Calculated properties

Mg2PtAu in P4/mmm; r2SCAN; V_zz(Pt): 10.2 ×10²¹ V/m²; η of the EFG at Pt: 0.12